- Li$_2$RhNi$_2$C$_2$ (space group #55): GGA-PBE volume per atom 9.7 Å^3/atom
- LiVO2 (space group R-3m), -2% uniaxial strain along [0001]: PET-OMAD-S (machine-learned potential) volume per atom 8.1 Å^3/atom